Calculated properties

compound & symmetry & system & method & remark & result \\
\hline
Ta2CrCu & Fm-3m & - & GGA-PBEsol & - & electronic density of states near the Fermi level (within about 0.2 eV) 0.818 states/eV per atom; mean Fermi velocity ⟨vF⟩ 3.267 10⁵ m/s; G_VRH 51.87 GPa; Young's modulus (Voigt–Reuss–Hill average) 144.3 GPa; elastic tensor component C11 270.4 GPa; elastic tensor component C12 196.2 GPa \\
TaNb2Hg6In3 & Cmmm & on the lattice of TaNb2Au6In3 & r2SCAN meta-GGA & without LO-TO splitting & maximum zone-center phonon frequency (no LO-TO splitting) 214 cm^-1 \\
S₅Ta₂ & Cmmm, No. 65 & - & SCAN+rVV10 & - & volume 24.1 Å³ per atom \\
LaNaNbO₆Sc & R3, No. 146 & - & MACE-MPA-0 (machine-learned potential) & - & bulk modulus K 86 GPa \\
Ge₂Si₂TiW & C2, No. 5 & - & HSE06 hybrid DFT & - & calculated VBM–CBM gap 0.00 eV \\
SrInSnH & P3m1 & - & MGGAC & - & harmonic average of the effective mass of holes over crystal directions 0.131 m_0 \\
GeS₆Si₂ & Fdd2, No. 43 & - & GAM & - & heat of formation -0.52 eV atom⁻¹ \\
HfZr4TiN6 & P4mm & - & PET-OMat-S (machine-learned potential) & - & lowest q = 0 optical phonon frequency ν_opt (minus sign if imaginary) 79.29 cm^-1 \\